Computed values

Task: estimate the hybrid DFT (HSE06) result for a neutral Cd vacancy (site 2 of 5) in PbCd5S2Se4 in Cm (36-atom cell).
Answer: calculated widest gap near the Fermi level 1.813 eV and calculated gap between filled and empty levels 1.813 eV

Task: estimate the HISS result for the (100) facet of calcium wolframate (CaWO4) in I41/amd, #141 (3.7 Å slab).
Answer: calculated band gap 6.94 eV

Q: What does DFT (r2SCAN) give for Al2NAs in P3m1, #156?
A: The density of states within about 0.4 eV of the Fermi level is 0.075 states/eV per atom.

Q: What does DFT (r2SCAN) give for LaScC in Pmmn, #59?
A: The density of states within about 0.2 eV of the Fermi level is 0.857 states/eV per atom.

Q: What does DFT (r2SCAN) give for the (100) surface of SrPd2InSn in P4/nmm (7.0 Å film)?
A: The surface energy is 0.87 J/m².

Q: What does hybrid DFT (HSE06) give for the (100) surface of Sr2CeO4 in Pbam (15.2 Å film)?
A: The calculated band gap is 3.25 eV.

Task: estimate the MS-PBEl result for ordered Mg0.75Cd1.25Si in P-43m, #215.
Answer: formation energy 0.10 eV per atom

Task: estimate the PBEsol+DMFT result for Cr substituting for V in Ti2VO6 in C222 (1 in 4).
Answer: largest lasting moment of a d shell in the paramagnet 1.767 μB and largest instantaneous moment of a d shell 2.155 μB

Task: estimate the optB86b-vdW result for the Co3Si(100) surface in I4/mmm, #139 (7.1 Å slab).
Answer: work function 4.99 eV

Q: What does TM give for a slab cut parallel to the (10-11) plane of MgZr2 (about 14 Å thick, with cadmium in place of the outermost magnesium)?
A: The work function is 4.02 eV.

Task: estimate the PET-OMAD-S (machine-learned potential) result for MgYAl in P-62m, #189.
Answer: formation energy -0.32 eV per atom

Task: estimate the r2SCAN+SOC result for Sc substituting for Ti in ZrTi4 in C2/m (1 in 24).
Answer: density of states within about 0.4 eV of the Fermi level 1.454 states/eV per atom

Q: What does r2SCAN+rVV10 give for GaGeSe in C2/m, #12?
A: The volume is 24.1 Å³ per atom.

Q: What does DFT (PBEsol) give for Pd2Pt3Te in C2/m, #12?
A: The shear modulus (Hill average) is 31.16 GPa, the Young's modulus (Hill average) is 88.97 GPa, the highest zone-centre vibration of the computed cell is 200.2 cm⁻¹, the Poisson's ratio (Hill average) is 0.428, the longitudinal speed of sound in a polycrystal is 3.927 km/s and the transverse speed of sound in a polycrystal is 1.396 km/s.

Q: What does EAM (force field) give for CoPdNi3 in Cm, #8?
A: The bulk modulus is 162 GPa.

Q: What does r2SCAN+D3(BJ)-ATM give for a neutral interstitial H atom in ζ-divanadium pentoxide in C2/m, #12 (42-atom cell, O-rich growth conditions)?
A: The formation energy is -0.81 eV.

Task: estimate the DFT (r2SCAN) result for HfTa2Rh3Zn6 in Cmm2, #35.
Answer: volume 15.1 Å³ per atom

Task: estimate the DFT (PBEsol) result for the (11-20) surface of SrAu2Ga2Sn in P-3m1 (6.8 Å film).
Answer: calculated band gap 0.00 eV

Q: What does BEEF-vdW give for a Pb-for-Zr substitution in Zr3O in P6322, #182 (substituted fraction x = 1/18) (remark: doubtful: it includes the strain energy of another functional's geometry)?
A: The substitution energy is 1.19 eV.

Task: estimate the DFT (r2SCAN) result for the Cu2In2Sb(100) surface in C2/m, #12 (8.6 Å slab).
Answer: density of states within about 0.2 eV of the Fermi level 0.491 states/eV per atom

Task: estimate the DFT-LDA result for neutral antisite In on the Ag sublattice in Ca2AgIn in Fm-3m, #225 (32-atom supercell, referenced to the pure elements) (remark: doubtful: it includes the strain energy of another functional's geometry).
Answer: formation energy -0.77 eV

Task: estimate the hybrid DFT (HSE06) result for SrAg2SbAs in P4/nmm, #129.
Answer: calculated band gap 0.00 eV

Task: estimate the DFT (PBEsol) result for CsAcS2 in R-3m, #166.
Answer: calculated widest gap near the Fermi level 2.519 eV and calculated gap between filled and empty levels 2.519 eV

Q: What does vdW-DF3-opt1 give for the (010) facet of zirconium(IV) oxide (ZrO2) in C2/m, #12 (16.3 Å slab)?
A: The calculated band gap is 3.76 eV.
When bulk ZrO2 (phase not stated) is measured, the band gap is 5.6 eV (nominal reported gap).